We ran r2SCAN on HSE06 geometries on the Be–Be complex (Be_{Si}–Be_{Si}) in 4H-silicon carbide (4H polytype, charge -1, spin 1/2, on the hexagonal site of Si and the hexagonal site of Si, about C1 symmetry, nucleus: Si with 4 C at 1.87 to 1.89 Å, 1.87 Å from the atom with the most spin) (remark: the isotropic part lacks core polarization) and found that its isotropic hyperfine interaction with the ²⁹Si nucleus is 21.5 MHz and its anisotropic ²⁹Si hyperfine constant b (A∥ = a + 2b) is 0.54 MHz.